{"formula": "orthorhombic InZr3N5", "sg": "Pmma", "xc": "r2SCAN", "crystal density [g/cm³]": 6.23, "ΔE vs. competing phases [meV/atom]": 68, "energy of cohesion [eV atom⁻¹]": 6.18}
{"formula": "hexagonal CoFe4In3O12", "sg": "P6_3/mmc", "xc": "r²SCAN+U", "crystal density [g/cm³]": 5.92, "ΔE vs. competing phases [meV/atom]": 60}
{"formula": "Al2VO4", "sg": "C2/m", "xc": "r²SCAN+U", "crystal density [g/cm³]": 4.16, "ΔE vs. competing phases [meV/atom]": 50}
{"formula": "LuNiGa2S5", "sg": "Pc", "xc": "r²SCAN+rVV10", "crystal density [g/cm³]": 4.83, "energy of cohesion [eV atom⁻¹]": 4.55, "total DOS at the Fermi energy [per eV per atom]": 0.089}
{"formula": "monoclinic La2NiRuO6", "sg": "P2_1/c", "xc": "r2SCAN", "crystal density [g/cm³]": 7.23, "ΔE vs. competing phases [meV/atom]": -22, "energy of cohesion [eV atom⁻¹]": 6.10}
{"formula": "orthorhombic Fe2Ti8O19", "sg": "Amm2", "xc": "r²SCAN+U", "crystal density [g/cm³]": 4.16, "ΔE vs. competing phases [meV/atom]": 67}
{"formula": "triclinic NiSO3·5H2O", "sg": "P1", "xc": "r²SCAN+rVV10", "crystal density [g/cm³]": 2.39, "ΔE vs. competing phases [meV/atom]": 41, "energy of cohesion [eV atom⁻¹]": 3.83}
{"formula": "Sb2Te3", "sg": "Pnma", "case": "no spin", "xc": "r²SCAN+rVV10", "crystal density [g/cm³]": 6.18, "energy of cohesion [eV atom⁻¹]": 2.72, "expt.": "Sb2Te3 (R-3m): density = 6.488 g/cm³, cohesive energy = 2.53 eV per atom (heats of formation)"}
{"formula": "InTiN2", "sg": "P3", "xc": "r2SCAN", "crystal density [g/cm³]": 6.17, "ΔE vs. competing phases [meV/atom]": 65, "energy of cohesion [eV atom⁻¹]": 5.14, "total DOS at the Fermi energy [per eV per atom]": 0.19}
{"formula": "SrZn2MoN4", "sg": "P212121", "xc": "r2SCAN", "crystal density [g/cm³]": 5.51, "ΔE vs. competing phases [meV/atom]": 125, "energy of cohesion [eV atom⁻¹]": 4.18}
{"formula": "AlPO4", "sg": "I-43m", "xc": "r2SCAN", "crystal density [g/cm³]": 1.61, "ΔE vs. competing phases [meV/atom]": 27, "energy of cohesion [eV atom⁻¹]": 5.89, "expt.": "AlPO4 (phase not stated): density = 2566 kg/m³ (298 K)"}
{"formula": "monoclinic BaSnMoO6", "sg": "P2_1/m", "xc": "r2SCAN", "crystal density [g/cm³]": 4.68, "ΔE vs. competing phases [meV/atom]": 162, "energy of cohesion [eV atom⁻¹]": 5.41}
{"formula": "inverse spinel nickel cobalt oxide", "sg": "Imma", "xc": "r²SCAN+U", "crystal density [g/cm³]": 5.91, "expt.": "NiCo2O4 (spinel, Fd-3m): density = 5.99 g/cm³ (powder, theoretical (X-ray) density)"}
{"formula": "monoclinic C9S", "sg": "C2/m", "xc": "r²SCAN+rVV10", "crystal density [g/cm³]": 2.24, "ΔE vs. competing phases [meV/atom]": 139, "energy of cohesion [eV atom⁻¹]": 7.11}
{"formula": "rhombohedral Zr9C", "sg": "R3m", "xc": "r2SCAN", "crystal density [g/cm³]": 6.35, "ΔE vs. competing phases [meV/atom]": 23, "energy of cohesion [eV atom⁻¹]": 6.08, "total DOS at the Fermi energy [per eV per atom]": 0.63}
{"formula": "Ag2SiO5", "sg": "P4/mmm", "xc": "r2SCAN", "crystal density [g/cm³]": 4.59, "ΔE vs. competing phases [meV/atom]": 345, "energy of cohesion [eV atom⁻¹]": 3.95, "total DOS at the Fermi energy [per eV per atom]": 0.43}
{"formula": "trigonal MnCoGa", "sg": "P-3m1", "xc": "r2SCAN", "crystal density [g/cm³]": 7.99, "ΔE vs. competing phases [meV/atom]": 19, "energy of cohesion [eV atom⁻¹]": 3.83, "total DOS at the Fermi energy [per eV per atom]": 0.51}
{"formula": "monoclinic Nb4P3N", "sg": "C2/m", "xc": "r²SCAN+rVV10", "crystal density [g/cm³]": 6.73, "ΔE vs. competing phases [meV/atom]": 104, "energy of cohesion [eV atom⁻¹]": 6.41, "total DOS at the Fermi energy [per eV per atom]": 0.24}
{"formula": "rhombohedral Fe3Rh5Si2", "sg": "R-3m", "xc": "r2SCAN", "crystal density [g/cm³]": 9.46, "ΔE vs. competing phases [meV/atom]": 67, "energy of cohesion [eV atom⁻¹]": 5.52, "total DOS at the Fermi energy [per eV per atom]": 0.82}
{"formula": "B20 CoGe", "sg": "P213", "xc": "r2SCAN", "crystal density [g/cm³]": 9.05, "ΔE vs. competing phases [meV/atom]": 84, "energy of cohesion [eV atom⁻¹]": 4.32, "total DOS at the Fermi energy [per eV per atom]": 0.25, "expt.": "CoGe (Ni3Sn4 type, C2/m): density = 8.24 g/cm³ (pycnometric)"}
{"formula": "orthorhombic K2Ba3Nb2Re2O13", "sg": "Cmcm", "xc": "r2SCAN", "crystal density [g/cm³]": 6.88, "ΔE vs. competing phases [meV/atom]": 46, "energy of cohesion [eV atom⁻¹]": 5.90}
{"formula": "monoclinic LaCoInO5", "sg": "P2_1/c", "xc": "r²SCAN+U", "crystal density [g/cm³]": 5.93, "ΔE vs. competing phases [meV/atom]": 141}
{"formula": "tetragonal Lu2RuO5", "sg": "P4_2/m", "case": "spin polarization neglected", "xc": "r2SCAN", "crystal density [g/cm³]": 8.83, "energy of cohesion [eV atom⁻¹]": 6.41, "total DOS at the Fermi energy [per eV per atom]": 0.835}
{"formula": "hexagonal CsLiMgH4", "sg": "P-6", "xc": "r2SCAN", "crystal density [g/cm³]": 2.29, "ΔE vs. competing phases [meV/atom]": 39, "energy of cohesion [eV atom⁻¹]": 2.24}